Simulation summary

Compound; System; Theory; Remark; Log10 of the uptake rate on oxidised TiN over that on SiO2 (350 °C)
TiN(111) with a monolayer of O occupying the next N sites and an H:O ratio of 1:3 in that layer, versus amorphous SiO2 with 4.1 OH per nm²; initial uptake of Hf(NO3)4 with no inhibitor, partial pressure of the precursor: 10 Pa; transition-state theory on r2SCAN+rVV10 (no better than guessing on published processes); "this method missed its lab check on sticking probabilities; first steps on ideal surfaces, not a film's selectivity; one patch of a glass that a learned potential made; the slab has a lower form; this approach missed its lab check on selectivity; uptake on oxidised TiN is rough"; 1.3